We ran r2SCAN + defect scattering theory on Ti on Al's site in RuAl (space group Pm-3m) (remark: not checked against measurements) and found that its dilute-limit defect resistivity per at.% is 2.99 μΩ cm per at.%. We ran LAK + defect scattering theory on Cl on Al's site in Os2Al3 (space group I4/mmm) (the 2a Al site) (remark: not checked against measurements) and found that its isotropic average of the dilute-limit defect resistivity per at.% is 44.2 μΩ cm per at.%. We ran LAK + defect scattering theory on a nitrogen interstitial in Al3V (space group I4/mmm, #139) (tetragonal D0_22-ordered, space group I4/mmm (No. 139)) (remark: not checked against measurements; only the initial slope, as a whole at.% may add far less; may not be converged with the cell's size) and found that its isotropic average of the dilute-limit defect resistivity per at.% is 634 μΩ cm per at.%. We ran LAK + defect scattering theory on a sulfur interstitial in Ru (space group P63/mmc, #194) and found that its isotropic average of the dilute-limit defect resistivity per at.% is 8.28 μΩ cm per at.%.